| crystal | system | theory | remark | result |
|---|---|---|---|---|
| SiO$_2$(101) surface (α-cristobalite) bearing 4.9 OH/nm² as single silanols | reaction O-Hf(MeCp)2(OMe)* + H2O → O-Hf(MeCp)2(OH)* + MeOH (co-reactant's ligand exchange; following O-H* + Hf(MeCp)2Me(OMe) → O-Hf(MeCp)2(OMe)* + CH4; the grafted Hf is bonded to one O of the surface), surface supercell of 1.63 nm² | RPBE//r2SCAN+rVV10 | r2SCAN+rVV10 missed its lab check on barriers; a higher saddle may lie on the way | activation energy from the adsorbed state 1.65 eV; relative energy of the transition state (zero = separated reactants) 1.28 eV; ΔE‡_rev (adsorbed products) 0.94 eV |
| otherwise unpassivated Si(001)-(2×1) | reaction CH2* → CH* + H* (decomposition of an adsorbed fragment; the group's H moves to a surface Si atom that is two bonds from its site) bridging the two atoms of one dimer (Si and Si), surface supercell of 2.36 nm² | r2SCAN+rVV10 | this method missed its lab check on barriers | ΔE‡ 2.27 eV; reverse activation energy 1.68 eV |
| Si$_{0.5}$Ge$_{0.5}$(100) 2×1 with a single F bonded to each dimer atom | etch step F2(g) → F (on a further Ge) + F (on its neighbour Ge and a further Ge), with the surface's Ge-Ge parted (the first reaction of F2 near the Si-Ge back bond of (*Ge)(*Si)SiF2; once the site has reacted with 1 F2), site with one Si initially bonded to two F (1.59, 1.59 Å), one Si (2.34 Å) and one Ge (2.38 Å), cell area 1.22 nm² | r2SCAN+rVV10 | this method missed its lab check on barriers; another bond may react more easily; one random arrangement of the alloy; the saddle may be that of another motion | activation energy from the adsorbed state 0.05 eV; apparent activation barrier relative to the separated reactants -0.18 eV; reverse activation energy 4.55 eV; overall energy barrier (largest energy rise from any state to any later state) 0.05 eV |
| β-Si$_3$N$_4$(0001) slab covered with 6.0 Cl/nm² and 6.0 NH/nm² | etch step (*N)2(*NH)SiCl + H2O(g) → (*N)2(*NH)Si(OH) + HCl(g) (H2O replacing Cl), in-plane cell area of 1.50 nm² | RPBE//r2SCAN+rVV10 | r2SCAN+rVV10 missed its lab check on barriers | activation energy from the adsorbed state 1.79 eV; transition state energy E$_{TS}$ referenced to the free reactants 1.84 eV; ΔE‡_rev (adsorbed products → TS) 2.09 eV; overall energy barrier (largest increase from any state to a subsequent one, including desorption) 1.84 eV |
| bare Cu(111) | reaction Si(nPr)(OMe)3 → Si(nPr)(OMe)2* + OMe* (Si(nPr)(OMe)3 = trimethoxy(propyl)silane), 1.48 nm² cell | rev-vdW-DF2//r2SCAN+rVV10 | r2SCAN+rVV10 missed its lab check on barriers | activation barrier from the adsorbed state 1.17 eV; ΔE$_{TS}$ (vs. separated reactants) 0.28 eV |
| bare TiN(100) | reaction Ru(EtCp)2 → Ru(EtCp)* + EtCp* (Ru(EtCp)2 = bis(ethylcyclopentadienyl)ruthenium), 1.16 nm² cell | RPBE//r2SCAN+rVV10 | r2SCAN+rVV10 missed its lab check on barriers; a structure isn't fully relaxed; its electronic state is in doubt | activation barrier from the adsorbed state 2.44 eV |
| Cl-terminated Ge(001)-(2×1) | reaction H(g) + Cl* → HCl(g) (abstraction by a radical) at a surface Ge atom, surface supercell of 2.56 nm² | rev-vdW-DF2//r2SCAN+rVV10 | r2SCAN+rVV10 missed its lab check on barriers | activation energy from the adsorbed state 0.02 eV; relative energy of the transition state (zero = separated reactants) -0.05 eV; ΔE‡_rev (adsorbed products) 1.33 eV; overall energy barrier including desorption (largest rise from any state to a later one) 0.26 eV |
| a-Al$_2$O$_3$ with a surface OH coverage of 7.2 per nm² | reaction O-H* + Ru(cymene)(chd) → O-Ru(chd)(cymene·H)* (Ru(cymene)(chd) = (1,3-cyclohexadiene)(p-cymene)ruthenium), supercell area of 1.11 nm² | HSE06-D3(BJ)//r2SCAN+rVV10 | r2SCAN+rVV10 missed its lab check on barriers; a lower path may exist; an approximate top, which may be no true saddle; crowded by its periodic images; includes a surface proton's move; one patch of a glass that a learned potential made; the slab has a lower form | activation barrier from the adsorbed state 2.31 eV |
| Cu$_2$O(100) with 5.6 bridging OH/nm² (model of native copper oxide) | reaction Ru(tmm)(CO)3 → C7H5O3Ru* + H* (by C-H scission; Ru(tmm)(CO)3 = tricarbonyl(trimethylenemethane)ruthenium), supercell area of 1.43 nm² | rev-vdW-DF2//r2SCAN+rVV10 | r2SCAN+rVV10 missed its lab check on barriers; a lower path may exist | activation barrier from the adsorbed state 1.54 eV; ΔE$_{TS}$ (vs. separated reactants) 0.98 eV |
| Ru(0001) with a 0.25 ML p(2×2) O overlayer in hcp hollow sites | reaction AlMe3 → AlMe2* + Me* (dissociative adsorption), surface supercell of 1.01 nm² | RPBE//r2SCAN+rVV10 | r2SCAN+rVV10 missed its lab check on barriers; a barrierless path may exist; a higher saddle may lie on the way; the saddle covers only a later part of the step | activation barrier relative to the start of the reaction pathway 0.01 eV; relative energy of the transition state (zero = separated reactants) 0.11 eV; reverse activation energy 0.50 eV; overall activation energy, largest rise from any state to a later one 0.11 eV |
| amorphous hydrogenated silicon with 10 at.% hydrogen content (simulated as H$_{12}$Si$_{108}$) | reaction Si-H + HF → Si-F + H2 of one molecule with one Si-H bond, for a typical Si–H bond of 1.5 Å, d(Si–H) = 1.50 Å and d(Si–Si) = 2.30, 2.30, 2.36 Å at the attacked Si, departing H coordinated to 1 Si | r2SCAN+rVV10 | barely checked against measurements; a learned potential made the glass; probably about 0.2 eV too low, to judge by coupled cluster on molecules | E$_{TS}$ − E(lowest state of the molecule beside the bond) 1.61 eV |
| 4H-polytype SiC(000-1) otherwise covered by H | reaction SiH4(g) → SiH3* + H* (dissociative adsorption) at two neighbouring top atoms (bare C and bare C), surface supercell of 0.98 nm² | RPBE//r2SCAN+rVV10 | r2SCAN+rVV10 missed its lab check on barriers; a spin crossing wasn't calculated; its electronic state is in doubt | activation energy from the adsorbed state 0.32 eV; relative energy of the transition state (zero = separated reactants) 0.46 eV; reverse activation energy 4.11 eV; overall activation energy, largest rise from any state to a later one 0.46 eV |
| bare W(110) surface | reaction Ru(chd)(CO)3 → C9H7O3Ru* + H* (by C-H scission; Ru(chd)(CO)3 = tricarbonyl(1,3-cyclohexadiene)ruthenium), supercell area of 1.13 nm² | rev-vdW-DF2//r2SCAN+rVV10 | r2SCAN+rVV10 missed its lab check on barriers | activation barrier from the adsorbed state 1.65 eV; ΔE$_{TS}$ (vs. separated reactants) -3.39 eV |
| Mo(110), with half a layer of O in threefold hollows (2×1) | reaction NH3 → NH2* + H* (dissociative adsorption), 1.12 nm² cell | r2SCAN+rVV10 | this method missed its lab check on barriers | activation energy from the adsorbed state 1.00 eV; relative energy of the transition state (zero = separated reactants) -0.19 eV; reverse activation energy 0.66 eV |
| amorphous TiO2 with 4.1 OH per nm² | reaction C5H13O3Si* + H* → C5H14O3Si at a full inhibitor layer of trimethoxy(propyl)silane (bound by Si(nPr)(OMe)3 + H* → SiC5H13O2* + CH4O; 2.0 per nm²), 1.46 nm² cell | rev-vdW-DF2//r2SCAN+rVV10 | r2SCAN+rVV10 missed its lab check on layers' densities and losses; one patch of a glass that a learned potential made | energy barrier to reaction 0.78 eV; reaction energy ΔE, products in the adsorbed state 0.75 eV; reaction energy after desorption of the gaseous product 2.30 eV; energy cost of desorbing the volatile by-product 1.55 eV |
| Co(0001) surface with a full monolayer of hydrogen adsorbed at fcc sites | reaction aniline → C6H6N* + H* (by C-H scission), supercell area of 0.84 nm² | rev-vdW-DF2//r2SCAN+rVV10 | r2SCAN+rVV10 missed its lab check on barriers | activation barrier from the adsorbed state 2.35 eV; ΔE$_{TS}$ (vs. separated reactants) 1.73 eV |
| hydroxylated monoclinic HfO$_2$(-111) with 2.3 terminal and 2.3 bridging OH/nm² | reaction O-H* + O-MoO2Cl* → (O)2MoO2* + HCl (later ligand exchange; following O-H* + MoO2Cl2 → O-MoO2Cl* + HCl; the grafted Mo is bonded to two O of the surface), surface supercell of 1.31 nm² | rev-vdW-DF2//r2SCAN+rVV10 | r2SCAN+rVV10 missed its lab check on barriers; a higher saddle may lie on the way; a lower path may exist; the saddle may be that of another motion | ΔE‡ 3.00 eV; E$_b$,rev from an intermediate state 0.44 eV |